DFT results

Crystal & Case & Theory & Remark & P_min, lowest principal value of the elastic dipole tensor Pij (P > 0 for expansion) [eV] & Second-largest principal component of the elastic dipole tensor (positive if the defect expands the lattice) [eV] & Maximum eigenvalue of the elastic dipole tensor Pij (positive = expansive) [eV] \\
\hline
alpha-titanium & substitutional lithium & RPBE & the same calculation in PBEsol missed its lab check & -1.2 & -1.2 & -1.0 \\